* wurtzite AlN with Mg on 16.7% of the cation sites and Hf on 16.7% of the cation sites, (0001) film at -1% biaxial strain, one quasi-random Al32Mg8Hf8N48 cell: HSE06 on r²SCAN+rVV10 geometries (remark: this method missed its lab check) computed band gap (counting any defect levels) 3.5 eV